Simulation summary

[rVV10] Zr2S3Te (P3m1, No. 156): bulk modulus = 35 GPa